Calculated properties

YNp3H8 (#221) by r²SCAN+SOC -> mean density of states in a window of roughly ±0.4 eV centred on EF 0.466 states/eV per atom, highest spin moment of any atom 3.625 μB, maximum absolute local orbital moment 1.676 μB
In2ZrF6 (#12) by DFT-LDA -> calculated largest Eg near the Fermi energy 2.679 eV, calculated energy gap between occupied and unoccupied states 2.679 eV